DFT results

Q: What does GGA-PBEsol give for the (110) face of Fe3GaAl2 (space group P4/mmm) (8.1 Å thick)?
A: The surface energy is 2.0 J m⁻².

Q: What does r2SCAN-L give for the (10-10) face of BaPt2CuGa4 (space group R-3m) (4.9 Å thick) (remark: doubtful: it includes the strain energy of another functional's geometry)?
A: The surface energy is 0.7 J m⁻².